Simulation summary

Calculations on a free-standing 1.89 nm thick (111) film of Al3Sc [Pm-3m] (8 atomic layers, with 3.5 N atoms/nm² adsorbed in an ordered layer on the top face) with PBEsol on rescaled r²SCAN geometries (remark: not checked against measurements) yield an adsorption energy per N atom relative to ½ N₂ (negative = bound, no ZPE) of -1.32 eV.
With PBEsol on rescaled r²SCAN geometries, we obtain for an unsupported 0.75-nm-thick nanosheet with (100) faces, made of Al1 Ru1 [Pm3̄m] (5-atomic-layer slab, Al termination on both surfaces, ordered N overlayer adsorbed on the upper one at a coverage of 5.6 atoms/nm²) (remark: not checked against measurements) an adsorption energy per N atom relative to ½ N₂ (negative = bound, no ZPE) of -0.07 eV.
With PBEsol on rescaled r²SCAN geometries, we obtain for an unsupported 2.9-nm-thick nanosheet with (110) faces, made of Mo [Im3̄m] (slab of 13 atomic layers, ordered N adlayer (7.1 atoms/nm²) on the top surface) (remark: not checked against measurements) an adsorption energy per N atom relative to ½ N₂ (negative = bound, no ZPE) of -1.72 eV.
Calculations on a free-standing 1.81 nm thick (110) film of MoSi2 [I4/mmm] (8 atomic layers, with 5.6 N atoms/nm² adsorbed in an ordered layer on the top face) with r2SCAN meta-GGA (remark: not checked against measurements) yield an adsorption energy per N atom relative to ½ N₂ (negative = bound, no ZPE) of -0.62 eV.
Calculations on an unsupported 3.1-nm-thick nanosheet with (111) faces, made of Cu [Fm3̄m] (slab of 15 atomic layers, ordered N adlayer (9 atoms/nm²) on the top surface) with r2SCAN meta-GGA (remark: not checked against measurements; the adsorbed layer is unstable against desorbing as molecules) yield an adsorption energy per N atom relative to ½ N₂ (negative = bound, no ZPE) of 1.91 eV.
With r2SCAN meta-GGA, we obtain for a free-standing 1.76 nm thick (111) film of Rh [Fm-3m] (8 atomic layers, with 8 N atoms/nm² adsorbed in an ordered layer on the top face) (remark: not checked against measurements; magnetic here, unlike the bulk, perhaps spuriously; the adsorbed layer is unstable against desorbing as molecules; for the clean film: the relaxation wasn't fully converged) an adsorption energy per N atom relative to ½ N₂ (negative = bound, no ZPE) of 0.03 eV.
With RPBE on rescaled r²SCAN geometries, we obtain for an unsupported 0.64-nm-thick nanosheet with (0001) faces, made of Ru [P6₃/mmc] (slab of 3 atomic layers, ordered N adlayer (7.9 atoms/nm²) on the top surface) (remark: not checked against measurements) an adsorption energy per N atom relative to ½ N₂ (negative = bound, no ZPE) of -0.07 eV.
Calculations on an unsupported 1.7-nm-thick nanosheet with (001) faces, made of Si2 Ti1 [Fddd] (8-atomic-layer slab with an ordered overlayer of 5.1 N atoms per nm² adsorbed on its upper surface, axes chosen so that a < b < c) with PBEsol on rescaled r²SCAN geometries (remark: not checked against measurements) yield an adsorption energy per N atom relative to ½ N₂ (negative = bound, no ZPE) of -1.47 eV.